{"compound": "baddeleyite-type HfO2", "system": "Ta_Hf–Sr_Hf, charge 0, spin 1/2, about C1 symmetry, nucleus: Hf with 7 O at 2.03 to 2.27 Å, 3.89 Å from the atom with the most spin", "method": "HSE06", "remark": "the isotropic part lacks core polarization", "A_iso(¹⁷⁷Hf) [MHz]": 6.39, "¹⁷⁷Hf dipolar HFC A_dip (A∥ = A_iso + 2A_dip) [MHz]": 3.04}